Simulation summary

When an Cu atom inserted into amorphous GeSe (EF = (E_VBM + E_CBM)/2) is calculated with HSE06 on r2SCAN geometries (remark: not checked against measurements; a learned potential made the glass; no lower charge was tried), the most stable charge state is 1 e. When TiF4(ads) + AlCl2(ads) → AlCl2F(ads) + TiF3(ads) on Al-terminated γ-TiAl(110) is calculated with RPBE//rev-vdW-DF2, the activation barrier from the separately adsorbed reactants is 0.59 eV. We ran RPBE//rev-vdW-DF2 on cyclo[CCH2CH2CHCHCH2CH2CH]_ad + O_ad → cyclo[CCH2CH2CHCCH2CH2CH]_ad + OH_ad on the (111) surface of Ir and found that its activation barrier from the separately adsorbed reactants is 1.20 eV. We ran RPBE//rev-vdW-DF2 on Cu(acac)2 adsorbed on Al-terminated θ-CuAl2(001) precovered with 5.5 C2H5 per nm² (1.83 nm² cell, acac: acetylacetonate) (remark: the same calculation in rev-vdW-DF2 missed its lab check on clean surfaces; the surface itself rearranges; it may split as it lands) and found that its adsorption energy (negative if bound) is 0.50 eV.